1. lithium molybdenum oxide (LiMo$_{2}$O$_{4}$) (space group Imma, No. 74): r2SCAN+U net magnetic moment μ 0.00 μ_B/atom